Relaxed structures from a DFT study of C on N's site next to Y on Al's site in AlN (P63mc)

They can include metastable forms and reference structures, such as a clean host or a free molecule. Learned potentials proposed many of the starting structures, and made any amorphous part.

A periodic cell (Al149CN149Y, net moment 1 μB), relaxed in HSE06:
300
Lattice="15.5237 0 0 -7.7618 13.4439 0 0 0 14.9044" pbc="T T T"
N 4.657 4.218 1.822
N 2.877 7.301 1.822
N 6.437 7.301 1.822
N 3.081 1.733 1.889
N 6.232 1.733 1.889
N -0.004 1.791 1.898
N 9.317 1.791 1.898
N 12.418 1.792 1.896
N -1.556 4.479 1.898
N 1.557 4.484 1.9
N 7.756 4.484 1.9
N 10.869 4.479 1.898
N -3.105 7.173 1.892
N -0.063 7.179 1.889
N 9.377 7.179 1.889
N -4.648 9.864 1.895
N -1.562 9.864 1.895
N 1.512 9.909 1.889
N 4.657 9.853 1.9
N 7.801 9.909 1.889
N -6.207 12.546 1.892
N -3.105 12.537 1.895
N -0.003 12.546 1.892
N 3.105 12.551 1.898
N 6.209 12.551 1.898
Al 1.537 0.877 2.486
Al 4.657 0.88 2.477
Al 7.776 0.877 2.486
Al 10.87 0.898 2.484
Al 13.967 0.898 2.484
Al 3.079 3.504 2.477
Al 6.234 3.504 2.477
Al -0.003 3.583 2.484
Al 9.317 3.583 2.484
Al 12.418 3.581 2.484
Al -1.577 6.271 2.486
Al 1.469 6.293 2.477
Y 4.657 6.274 2.474
Al 7.844 6.293 2.477
Al 10.89 6.271 2.486
Al -3.105 8.963 2.481
Al -0.015 8.971 2.477
Al 3.046 9.025 2.477
Al 6.267 9.025 2.477
Al 9.328 8.971 2.477
Al -4.657 11.651 2.481
Al -1.553 11.651 2.481
Al 1.542 11.674 2.486
Al 4.657 11.655 2.484
Al 7.771 11.674 2.486
N 1.542 0.885 4.384
N 4.657 0.888 4.381
N 7.772 0.885 4.384
N 10.868 0.898 4.382
N 13.968 0.898 4.382
N 3.086 3.544 4.379
N 6.227 3.544 4.379
N -0.002 3.584 4.383
N 9.315 3.584 4.383
N 12.418 3.582 4.382
N -1.567 6.27 4.384
N 1.507 6.279 4.379
N 7.806 6.279 4.379
N 10.881 6.27 4.384
N -3.105 8.962 4.382
N -0.008 8.967 4.381
N 3.077 8.999 4.379
N 6.236 8.999 4.379
N 9.321 8.967 4.381
N -4.658 11.652 4.381
N -1.552 11.652 4.381
N 1.548 11.666 4.384
N 4.657 11.653 4.383
N 7.766 11.666 4.384
C 4.657 6.274 4.691
Al -0.003 1.792 4.968
Al 3.093 1.764 4.973
Al 6.22 1.764 4.973
Al 9.316 1.792 4.968
Al 12.418 1.792 4.969
Al 4.657 4.362 5.022
Al -1.555 4.479 4.968
Al 1.554 4.483 4.967
Al 7.759 4.483 4.967
Al 10.868 4.479 4.968
Al -3.105 7.172 4.974
Al -0.03 7.175 4.973
Al 3.001 7.23 5.022
Al 6.312 7.23 5.022
Al 9.344 7.175 4.973
Al -4.653 9.862 4.968
Al -1.558 9.862 4.968
Al 1.533 9.882 4.973
Al 4.657 9.856 4.967
Al 7.78 9.882 4.973
Al -6.208 12.547 4.974
Al -3.105 12.542 4.968
Al -0.002 12.547 4.974
Al 3.105 12.55 4.968
Al 6.208 12.55 4.968
N -0.001 1.792 6.866
N 3.101 1.784 6.871
N 6.212 1.784 6.871
N 9.315 1.792 6.866
N 12.418 1.792 6.866
N 4.657 4.444 6.913
N -1.554 4.481 6.866
N 1.554 4.482 6.87
N 7.76 4.482 6.87
N 10.867 4.481 6.866
N -3.105 7.172 6.869
N -0.009 7.171 6.871
N 3.072 7.189 6.913
N 6.241 7.189 6.913
N 9.322 7.171 6.871
N -4.656 9.86 6.865
N -1.555 9.86 6.865
N 1.546 9.866 6.871
N 4.657 9.857 6.87
N 7.767 9.866 6.871
N -6.208 12.547 6.869
N -3.105 12.545 6.865
N -0.002 12.547 6.869
N 3.104 12.549 6.866
N 6.209 12.549 6.866
Al -0.003 3.584 7.45
Al 9.316 3.584 7.45
Al 4.657 6.274 7.421
Al 4.657 11.654 7.45
Al 1.548 0.893 7.455
Al 4.657 0.892 7.455
Al 7.765 0.893 7.455
Al 10.867 0.897 7.452
Al 13.97 0.897 7.452
Al 3.093 3.572 7.474
Al 6.22 3.572 7.474
Al 12.418 3.584 7.452
Al -1.558 6.272 7.455
Al 1.535 6.27 7.474
Al 7.778 6.27 7.474
Al 10.871 6.272 7.455
Al -3.105 8.964 7.453
Al -0.004 8.965 7.455
Al 3.099 8.979 7.474
Al 6.215 8.979 7.474
Al 9.318 8.965 7.455
Al -4.656 11.651 7.453
Al -1.554 11.651 7.453
Al 1.551 11.656 7.455
Al 7.762 11.656 7.455
N 4.657 0.894 9.35
N 10.867 0.897 9.349
N 13.97 0.897 9.349
N -0.004 3.583 9.346
N 9.317 3.583 9.346
N 12.418 3.584 9.349
N 4.657 6.274 9.339
N -3.105 8.963 9.35
N -0.003 8.964 9.35
N 9.316 8.964 9.35
N -4.657 11.651 9.35
N -1.553 11.651 9.35
N 4.657 11.655 9.346
N 1.549 0.895 9.35
N 7.764 0.895 9.35
N 3.1 3.581 9.367
N 6.213 3.581 9.367
N -1.555 6.272 9.35
N 1.547 6.272 9.367
N 7.767 6.272 9.367
N 10.868 6.272 9.35
N 3.103 8.968 9.367
N 6.21 8.968 9.367
N 1.552 11.654 9.35
N 7.761 11.654 9.35
Al -0.002 1.792 9.935
Al 3.104 1.786 9.938
Al 6.21 1.786 9.938
Al 9.316 1.792 9.935
Al 12.418 1.792 9.936
Al -1.554 4.48 9.935
Al 1.545 4.477 9.94
Al 4.657 4.487 9.938
Al 7.768 4.477 9.94
Al 10.867 4.48 9.935
Al -3.105 7.171 9.935
Al -0.006 7.173 9.938
Al 3.109 7.167 9.938
Al 6.204 7.167 9.938
Al 9.32 7.173 9.938
Al -4.656 9.86 9.937
Al -1.554 9.86 9.937
Al 1.547 9.863 9.938
Al 4.657 9.867 9.94
Al 7.767 9.863 9.938
Al -6.209 12.547 9.935
Al -3.105 12.546 9.937
Al -0.001 12.547 9.935
Al 3.105 12.549 9.935
Al 6.208 12.549 9.935
N -0.002 1.792 11.832
N 3.104 1.785 11.83
N 6.209 1.785 11.83
N 9.316 1.792 11.832
N 12.418 1.792 11.833
N -1.554 4.48 11.832
N 1.544 4.477 11.829
N 4.657 4.487 11.848
N 7.769 4.477 11.829
N 10.867 4.48 11.832
N -3.105 7.171 11.83
N -0.007 7.174 11.83
N 3.109 7.167 11.848
N 6.204 7.167 11.848
N 9.32 7.174 11.83
N -4.656 9.86 11.832
N -1.555 9.86 11.832
N 1.545 9.863 11.83
N 4.657 9.867 11.829
N 7.768 9.863 11.83
N -6.209 12.547 11.83
N -3.105 12.546 11.832
N -0.002 12.547 11.83
N 3.105 12.549 11.832
N 6.208 12.549 11.832
Al 1.549 0.894 12.416
Al 4.657 0.893 12.418
Al 7.764 0.894 12.416
Al 10.867 0.897 12.42
Al 13.97 0.897 12.42
Al -0.005 3.583 12.422
Al 3.095 3.578 12.406
Al 6.218 3.578 12.406
Al 9.318 3.583 12.422
Al 12.418 3.584 12.42
Al -1.556 6.273 12.416
Al 1.541 6.27 12.406
Al 7.772 6.269 12.406
Al 10.869 6.273 12.416
Al -3.105 8.963 12.418
Al -0.003 8.964 12.419
Al 3.103 8.974 12.406
Al 6.211 8.974 12.406
Al 9.317 8.964 12.418
Al -4.658 11.651 12.418
Al -1.553 11.651 12.418
Al 1.551 11.655 12.416
Al 4.657 11.656 12.422
Al 7.762 11.655 12.416
Al 4.657 6.274 12.457
N 1.545 0.891 14.31
N 4.657 0.893 14.315
N 7.769 0.891 14.31
N 10.868 0.897 14.317
N 13.969 0.897 14.317
N -0.005 3.582 14.32
N 3.084 3.567 14.294
N 6.23 3.567 14.294
N 9.319 3.582 14.32
N 12.418 3.583 14.317
N -1.561 6.27 14.31
N 1.526 6.265 14.294
N 7.787 6.265 14.294
N 10.874 6.27 14.31
N -3.105 8.962 14.315
N -0.003 8.964 14.315
N 3.099 8.989 14.294
N 6.214 8.989 14.294
N 9.317 8.964 14.315
N -4.658 11.652 14.315
N -1.553 11.652 14.315
N 1.551 11.66 14.31
N 4.657 11.657 14.32
N 7.762 11.66 14.31
N 4.657 6.274 14.406
Al -0.002 1.79 14.903
Al 3.097 1.778 14.898
Al 6.216 1.778 14.898
Al 9.315 1.79 14.903
Al 12.418 1.792 14.902
Al 4.657 4.411 14.87
Al -1.556 4.481 14.903
Al 1.549 4.48 14.897
Al 7.764 4.48 14.897
Al 10.869 4.481 14.903
Al -3.105 7.17 14.9
Al -0.017 7.171 14.898
Al 3.044 7.205 14.87
Al 6.27 7.205 14.87
Al 9.33 7.171 14.898
Al -4.655 9.86 14.903
Al -1.556 9.86 14.903
Al 1.543 9.872 14.898
Al 4.657 9.862 14.897
Al 7.77 9.872 14.898
Al -6.21 12.548 14.9
Al -3.105 12.544 14.903
Al 0 12.548 14.9
Al 3.103 12.55 14.903
Al 6.21 12.55 14.903

A periodic cell (Al149CN149Y, charge -1), relaxed in HSE06:
300
Lattice="15.5237 0 0 -7.7618 13.4439 0 0 0 14.9044" pbc="T T T"
Al -0.001 1.791 0.001
Al 9.314 1.791 0.001
Al 12.418 1.792 0.001
Al -1.554 4.481 0.001
Al 10.867 4.481 0.001
Al -3.106 7.169 -0.001
Al -4.657 9.86 0.001
Al -1.554 9.86 0.001
Al -6.211 12.548 -0.001
Al -3.106 12.546 0.001
Al 0 12.548 -0.001
Al 3.103 12.549 0.001
Al 6.209 12.549 0.001
N 4.656 4.194 1.802
N 2.855 7.313 1.802
N 6.457 7.314 1.802
N 3.078 1.732 1.889
N 6.234 1.732 1.889
N -0.004 1.791 1.9
N 9.317 1.791 1.9
N 12.418 1.792 1.898
N -1.556 4.479 1.9
N 1.559 4.486 1.896
N 7.753 4.486 1.896
N 10.869 4.479 1.9
N -3.106 7.173 1.894
N -0.066 7.178 1.889
N 9.378 7.178 1.889
N -4.649 9.864 1.896
N -1.562 9.864 1.896
N 1.512 9.911 1.889
N 4.656 9.85 1.896
N 7.8 9.911 1.889
N -6.208 12.546 1.894
N -3.106 12.537 1.896
N -0.003 12.546 1.894
N 3.105 12.551 1.9
N 6.208 12.551 1.9
Y 4.656 6.274 2.432
Al 1.538 0.878 2.49
Al 4.656 0.883 2.48
Al 7.774 0.878 2.49
Al 10.869 0.898 2.487
Al 13.967 0.898 2.487
Al 3.086 3.508 2.487
Al 6.227 3.508 2.487
Al 0.002 3.586 2.487
Al 9.311 3.586 2.487
Al 12.418 3.581 2.487
Al -1.576 6.271 2.49
Al 1.476 6.297 2.487
Al 7.837 6.297 2.487
Al 10.888 6.271 2.49
Al -3.105 8.963 2.484
Al -0.012 8.969 2.48
Al 3.046 9.017 2.487
Al 6.267 9.017 2.487
Al 9.324 8.969 2.48
Al 4.656 11.648 2.487
Al -4.658 11.651 2.484
Al -1.553 11.651 2.484
Al 1.542 11.672 2.49
Al 7.77 11.672 2.49
N 1.542 0.884 4.387
N 4.656 0.886 4.383
N 7.77 0.884 4.387
N 10.868 0.897 4.384
N 13.969 0.897 4.384
N 3.085 3.54 4.383
N 6.227 3.54 4.383
N -0.001 3.585 4.384
N 9.314 3.585 4.384
N 12.418 3.583 4.384
N -1.568 6.272 4.387
N 1.503 6.28 4.383
N 7.809 6.28 4.383
N 10.881 6.272 4.387
N -3.106 8.962 4.384
N -0.01 8.968 4.383
N 3.074 9.001 4.383
N 6.238 9.001 4.383
N 9.323 8.968 4.383
N -4.658 11.651 4.384
N -1.553 11.651 4.384
N 1.546 11.665 4.387
N 4.656 11.652 4.384
N 7.767 11.665 4.387
C 4.656 6.274 4.649
Al -0.001 1.793 4.969
Al 3.097 1.772 4.977
Al 6.216 1.772 4.977
Al 9.313 1.793 4.969
Al 12.418 1.792 4.97
Al 4.656 4.428 5.02
Al -1.552 4.481 4.969
Al 1.564 4.488 4.967
Al 7.749 4.488 4.967
Al 10.865 4.481 4.969
Al -3.106 7.172 4.976
Al -0.022 7.174 4.977
Al 3.058 7.197 5.02
Al 6.255 7.197 5.02
Al 9.335 7.174 4.977
Al 4.656 9.845 4.967
Al -4.654 9.861 4.969
Al -1.557 9.861 4.97
Al 1.538 9.875 4.977
Al 7.775 9.875 4.977
Al -6.209 12.547 4.976
Al -3.106 12.544 4.97
Al -0.002 12.547 4.976
Al 3.105 12.547 4.969
Al 6.208 12.547 4.969
N -0.003 1.791 6.868
N 3.097 1.774 6.875
N 6.216 1.774 6.875
N 9.315 1.791 6.868
N 12.418 1.792 6.868
N 4.656 4.399 6.927
N -1.556 4.48 6.868
N 1.552 4.481 6.873
N 7.761 4.481 6.873
N 10.868 4.48 6.868
N -3.106 7.172 6.872
N -0.021 7.173 6.875
N 3.033 7.211 6.927
N 6.28 7.211 6.927
N 9.333 7.173 6.875
N -4.654 9.861 6.868
N -1.557 9.861 6.868
N 1.539 9.874 6.875
N 4.656 9.859 6.873
N 7.774 9.874 6.875
N -6.208 12.546 6.872
N -3.106 12.543 6.868
N -0.003 12.546 6.872
N 3.104 12.55 6.868
N 6.209 12.55 6.868
Al 4.656 6.274 7.261
Al 0 3.585 7.449
Al 9.313 3.585 7.449
Al 4.656 11.651 7.449
Al 1.547 0.891 7.456
Al 4.656 0.892 7.454
Al 7.765 0.891 7.456
Al 10.867 0.897 7.453
Al 13.97 0.897 7.453
Al 3.096 3.567 7.473
Al 6.217 3.567 7.473
Al 12.418 3.584 7.453
Al -1.559 6.272 7.456
Al 1.532 6.276 7.473
Al 7.781 6.276 7.473
Al 10.872 6.272 7.456
Al -3.106 8.964 7.455
Al -0.004 8.964 7.454
Al 3.092 8.978 7.473
Al 6.22 8.978 7.473
Al 9.317 8.964 7.454
Al -4.657 11.651 7.455
Al -1.554 11.651 7.455
Al 1.55 11.658 7.456
Al 7.763 11.658 7.456
N -0.008 3.581 9.347
N 9.32 3.581 9.347
N 4.656 6.274 9.284
N 4.656 11.659 9.347
N 1.547 0.893 9.353
N 4.656 0.892 9.351
N 7.765 0.893 9.353
N 10.867 0.897 9.351
N 13.969 0.897 9.351
N 3.092 3.576 9.368
N 6.22 3.576 9.368
N 12.418 3.583 9.351
N -1.558 6.271 9.353
N 1.538 6.269 9.368
N 7.775 6.269 9.368
N 10.87 6.271 9.353
N -3.106 8.963 9.352
N -0.005 8.965 9.351
N 3.102 8.977 9.368
N 6.211 8.977 9.368
N 9.317 8.965 9.351
N -4.657 11.651 9.352
N -1.554 11.651 9.352
N 1.551 11.656 9.353
N 7.761 11.656 9.353
Al -0.003 1.792 9.936
Al 3.103 1.787 9.936
Al 6.21 1.787 9.936
Al 9.315 1.792 9.936
Al 12.418 1.792 9.937
Al -1.554 4.48 9.936
Al 1.544 4.477 9.934
Al 4.656 4.5 9.9
Al 7.769 4.477 9.934
Al 10.867 4.48 9.936
Al -3.106 7.17 9.937
Al -0.006 7.172 9.936
Al 3.12 7.161 9.9
Al 6.192 7.161 9.9
Al 9.319 7.172 9.936
Al -4.657 9.859 9.938
Al -1.554 9.859 9.938
Al 1.547 9.863 9.936
Al 4.656 9.868 9.934
Al 7.766 9.863 9.936
Al -6.21 12.548 9.937
Al -3.106 12.546 9.938
Al -0.001 12.548 9.937
Al 3.105 12.549 9.936
Al 6.208 12.549 9.936
N -0.003 1.792 11.833
N 3.104 1.782 11.829
N 6.209 1.782 11.829
N 9.316 1.792 11.833
N 12.418 1.792 11.835
N -1.555 4.48 11.833
N 1.541 4.475 11.824
N 4.656 4.487 11.826
N 7.771 4.475 11.824
N 10.868 4.48 11.833
N -3.105 7.172 11.832
N -0.01 7.175 11.829
N 3.109 7.167 11.826
N 6.203 7.167 11.826
N 9.323 7.175 11.829
N -4.656 9.86 11.834
N -1.555 9.86 11.834
N 1.543 9.864 11.829
N 4.656 9.871 11.824
N 7.77 9.864 11.829
N -6.209 12.547 11.832
N -3.106 12.545 11.834
N -0.002 12.547 11.832
N 3.104 12.55 11.833
N 6.208 12.55 11.833
Al 1.55 0.895 12.418
Al 4.656 0.894 12.419
Al 7.763 0.895 12.418
Al 10.866 0.896 12.422
Al 13.97 0.896 12.422
Al -0.003 3.584 12.422
Al 3.098 3.581 12.392
Al 6.215 3.581 12.392
Al 9.316 3.584 12.422
Al 12.418 3.585 12.422
Al -1.555 6.273 12.418
Al 1.545 6.271 12.392
Al 4.656 6.274 12.436
Al 7.768 6.271 12.392
Al 10.868 6.273 12.418
Al -3.106 8.962 12.421
Al -0.003 8.964 12.419
Al 3.103 8.97 12.392
Al 6.209 8.97 12.392
Al 9.315 8.964 12.419
Al -4.658 11.651 12.421
Al -1.553 11.651 12.421
Al 1.551 11.653 12.418
Al 4.656 11.654 12.422
Al 7.761 11.654 12.418
N 1.544 0.892 14.311
N 4.656 0.893 14.316
N 7.768 0.892 14.311
N 10.867 0.897 14.319
N 13.969 0.897 14.319
N -0.006 3.582 14.32
N 3.082 3.567 14.28
N 6.231 3.567 14.28
N 9.318 3.582 14.32
N 12.418 3.583 14.319
N -1.561 6.27 14.311
N 1.525 6.264 14.28
N 7.788 6.264 14.28
N 10.873 6.27 14.311
N -3.106 8.962 14.317
N -0.003 8.964 14.316
N 3.099 8.991 14.28
N 6.213 8.991 14.28
N 9.316 8.964 14.316
N -4.658 11.651 14.317
N -1.553 11.651 14.317
N 1.551 11.66 14.311
N 4.656 11.657 14.32
N 7.762 11.66 14.311
N 4.656 6.274 14.382
Al 3.097 1.783 14.9
Al 6.215 1.783 14.9
Al 4.656 4.41 14.861
Al 1.553 4.482 14.894
Al 7.76 4.482 14.894
Al -0.012 7.169 14.9
Al 3.042 7.206 14.861
Al 6.271 7.206 14.861
Al 9.325 7.169 14.9
Al 1.547 9.869 14.9
Al 4.656 9.857 14.894
Al 7.766 9.869 14.9

A periodic cell (Al149CN149Y, net moment 1 μB), relaxed in DD-r2SCAN (23.6% exact exchange):
300
Lattice="15.468 0 0 -7.734 13.3956 0 0 0 14.8518" pbc="T T T"
Al -0.003 1.784 0
Al 9.281 1.784 0
Al 12.373 1.786 -0.001
Al -1.551 4.465 0
Al 10.829 4.465 0
Al -4.639 9.825 0
Al -1.551 9.825 0
Al -3.095 12.499 0
Al 3.091 12.505 0
Al 6.187 12.505 0
N 4.639 4.197 1.815
N 2.86 7.279 1.815
N 6.418 7.278 1.815
N 3.068 1.727 1.883
N 6.21 1.727 1.883
N -0.005 1.785 1.893
N 9.283 1.785 1.893
N 12.373 1.786 1.891
N -1.551 4.463 1.893
N 1.551 4.469 1.894
N 7.727 4.469 1.894
N 10.829 4.463 1.893
N -3.095 7.148 1.887
N -0.065 7.154 1.883
N 9.343 7.154 1.883
N -4.632 9.829 1.889
N -1.557 9.829 1.889
N 4.639 9.817 1.894
N 1.506 9.874 1.883
N 7.772 9.874 1.883
N -6.186 12.501 1.887
N -3.095 12.492 1.889
N -0.004 12.501 1.887
N 3.093 12.506 1.893
N 6.185 12.506 1.893
Al 1.531 0.873 2.479
Al 4.639 0.876 2.47
Al 7.747 0.873 2.479
Al 10.83 0.895 2.477
Al 13.916 0.895 2.477
Al 3.067 3.49 2.47
Al 6.211 3.49 2.47
Al -0.004 3.571 2.477
Al 9.282 3.571 2.477
Al 12.373 3.568 2.477
Al -1.573 6.249 2.479
Al 10.851 6.249 2.479
Al 1.462 6.271 2.47
Y 4.639 6.251 2.46
Al 7.816 6.271 2.47
Al -3.095 8.931 2.474
Al -0.016 8.939 2.47
Al 9.294 8.939 2.47
Al 3.033 8.993 2.47
Al 6.245 8.993 2.47
Al -4.641 11.609 2.474
Al -1.549 11.609 2.474
Al 1.536 11.632 2.479
Al 4.639 11.613 2.477
Al 7.742 11.632 2.479
N 1.535 0.883 4.37
N 4.639 0.885 4.367
N 7.743 0.883 4.37
N 10.829 0.895 4.368
N 13.917 0.895 4.368
N 3.075 3.531 4.365
N 6.203 3.531 4.365
N -0.002 3.572 4.368
N 9.281 3.572 4.368
N 12.373 3.57 4.368
N -1.562 6.248 4.37
N 10.841 6.248 4.37
N 1.501 6.257 4.365
N 7.777 6.257 4.365
N -3.095 8.93 4.367
N -0.009 8.935 4.367
N 9.287 8.935 4.367
N 3.065 8.967 4.365
N 6.213 8.967 4.365
N -4.642 11.61 4.367
N -1.548 11.61 4.367
N 1.541 11.624 4.37
N 4.639 11.611 4.368
N 7.737 11.624 4.37
C 4.639 6.251 4.67
Al -0.004 1.786 4.952
Al 3.081 1.758 4.957
Al 6.197 1.758 4.957
Al 9.282 1.786 4.952
Al 12.373 1.786 4.953
Al 4.639 4.347 5.007
Al -1.55 4.464 4.952
Al 1.548 4.467 4.951
Al 7.73 4.467 4.951
Al 10.828 4.464 4.952
Al -3.095 7.146 4.957
Al -0.031 7.149 4.957
Al 9.309 7.149 4.957
Al 2.989 7.204 5.007
Al 6.289 7.204 5.007
Al -4.637 9.826 4.951
Al -1.553 9.826 4.951
Al 1.527 9.847 4.957
Al 4.639 9.821 4.951
Al 7.752 9.847 4.957
Al -6.187 12.502 4.957
Al -3.095 12.497 4.951
Al -0.003 12.502 4.957
Al 3.093 12.505 4.952
Al 6.185 12.505 4.952
N -0.002 1.785 6.843
N 3.089 1.778 6.848
N 6.189 1.778 6.848
N 9.28 1.785 6.843
N 12.373 1.786 6.843
N -1.549 4.465 6.843
N 1.547 4.466 6.847
N 7.731 4.466 6.847
N 10.827 4.465 6.843
N -3.095 7.146 6.846
N -0.01 7.146 6.848
N 9.288 7.146 6.848
N -4.64 9.825 6.842
N -1.55 9.825 6.842
N 1.54 9.83 6.848
N 4.639 9.822 6.847
N 7.738 9.83 6.848
N -6.187 12.502 6.846
N -3.095 12.5 6.842
N -0.003 12.502 6.846
N 3.092 12.504 6.843
N 6.186 12.504 6.843
N 4.639 4.428 6.89
N 3.06 7.163 6.889
N 6.218 7.163 6.889
Al 1.542 0.89 7.43
Al 4.639 0.889 7.43
Al 7.736 0.89 7.43
Al 10.827 0.894 7.427
Al 13.919 0.894 7.427
Al -0.003 3.571 7.425
Al 3.081 3.56 7.449
Al 6.197 3.56 7.449
Al 9.281 3.571 7.425
Al 12.373 3.571 7.427
Al -1.553 6.25 7.43
Al 1.529 6.248 7.449
Al 7.749 6.248 7.449
Al 10.831 6.25 7.43
Al 4.639 6.251 7.399
Al -3.095 8.932 7.428
Al -0.005 8.933 7.43
Al 3.087 8.946 7.449
Al 6.191 8.946 7.449
Al 9.283 8.933 7.43
Al -4.641 11.609 7.428
Al -1.549 11.609 7.428
Al 1.544 11.615 7.43
Al 4.639 11.612 7.425
Al 7.734 11.615 7.43
N 1.543 0.892 9.319
N 4.639 0.891 9.318
N 7.735 0.892 9.319
N 10.827 0.894 9.317
N 13.919 0.894 9.317
N -0.004 3.571 9.315
N 3.088 3.569 9.335
N 6.19 3.569 9.335
N 9.282 3.571 9.315
N 12.373 3.571 9.317
N -1.55 6.25 9.319
N 1.54 6.25 9.335
N 7.738 6.25 9.335
N 10.828 6.25 9.319
N 4.639 6.251 9.309
N -3.095 8.931 9.318
N -0.004 8.932 9.318
N 3.091 8.936 9.335
N 6.187 8.936 9.335
N 9.282 8.932 9.318
N -4.641 11.61 9.318
N -1.549 11.61 9.318
N 1.546 11.612 9.319
N 4.639 11.613 9.315
N 7.732 11.612 9.319
Al -0.003 1.786 9.902
Al 3.091 1.78 9.904
Al 6.187 1.78 9.904
Al 9.281 1.786 9.902
Al 12.373 1.786 9.902
Al -1.549 4.464 9.902
Al 1.538 4.461 9.906
Al 4.639 4.471 9.906
Al 7.74 4.461 9.906
Al 10.827 4.464 9.902
Al -3.095 7.145 9.902
Al -0.007 7.147 9.904
Al 3.097 7.142 9.906
Al 6.181 7.142 9.906
Al 9.285 7.147 9.904
Al -4.64 9.825 9.903
Al -1.55 9.825 9.903
Al 1.54 9.828 9.904
Al 4.639 9.832 9.906
Al 7.738 9.828 9.904
Al -6.188 12.502 9.902
Al -3.095 12.501 9.903
Al -0.002 12.503 9.902
Al 3.093 12.505 9.902
Al 6.185 12.505 9.902
N -0.003 1.786 11.791
N 3.092 1.779 11.789
N 6.186 1.779 11.789
N 9.281 1.786 11.791
N 12.373 1.786 11.792
N -1.549 4.464 11.791
N 1.538 4.461 11.789
N 4.639 4.471 11.809
N 7.74 4.461 11.789
N 10.827 4.464 11.791
N -3.095 7.146 11.789
N -0.008 7.148 11.789
N 3.097 7.142 11.809
N 6.181 7.142 11.809
N 9.286 7.148 11.789
N -4.64 9.825 11.792
N -1.55 9.825 11.792
N 1.539 9.828 11.789
N 4.639 9.832 11.789
N 7.739 9.828 11.789
N -6.187 12.502 11.789
N -3.095 12.501 11.792
N -0.002 12.502 11.789
N 3.093 12.505 11.791
N 6.185 12.505 11.791
Al 1.543 0.891 12.374
Al 4.639 0.89 12.376
Al 7.735 0.891 12.374
Al 10.827 0.894 12.377
Al 13.919 0.894 12.377
Al -0.005 3.57 12.379
Al 3.083 3.565 12.364
Al 6.195 3.565 12.364
Al 9.284 3.57 12.379
Al 12.373 3.572 12.377
Al 1.534 6.247 12.364
Al 7.744 6.247 12.364
Al -1.552 6.25 12.374
Al 4.639 6.251 12.416
Al 10.83 6.25 12.374
Al -3.095 8.931 12.376
Al -0.004 8.932 12.376
Al 3.091 8.942 12.364
Al 6.188 8.942 12.364
Al 9.282 8.932 12.376
Al -4.642 11.61 12.376
Al -1.548 11.61 12.376
Al 1.545 11.613 12.374
Al 4.639 11.615 12.379
Al 7.733 11.613 12.374
N 3.071 3.554 14.244
N 6.207 3.554 14.244
N 1.519 6.242 14.244
N 7.759 6.242 14.244
N 3.087 8.958 14.244
N 6.191 8.958 14.244
N 1.538 0.888 14.261
N 4.639 0.89 14.266
N 7.74 0.888 14.261
N 10.828 0.894 14.268
N 13.918 0.894 14.268
N -0.006 3.57 14.27
N 9.284 3.57 14.27
N 12.373 3.571 14.267
N -1.556 6.248 14.261
N 10.834 6.248 14.261
N -3.095 8.93 14.265
N -0.004 8.932 14.266
N 9.282 8.932 14.266
N -4.642 11.61 14.265
N -1.548 11.61 14.265
N 1.545 11.619 14.261
N 4.639 11.616 14.27
N 7.733 11.619 14.261
N 4.639 6.251 14.36
Al 3.085 1.771 14.847
Al 6.193 1.771 14.847
Al 4.639 4.393 14.819
Al 1.543 4.464 14.845
Al 7.736 4.464 14.845
Al -3.095 7.145 14.849
Al -0.018 7.145 14.847
Al 9.296 7.146 14.847
Al 3.03 7.181 14.819
Al 6.248 7.18 14.819
Al 1.536 9.838 14.847
Al 4.639 9.827 14.845
Al 7.742 9.838 14.847
Al -6.189 12.503 14.849
Al -0.001 12.503 14.849
